Compound, Case, Method, Electron effective mass m* [m_e]
wurtzite-derived beryllium silicon nitride, (001) in-plane biaxial strain of -0.75%, rSCAN, 0.47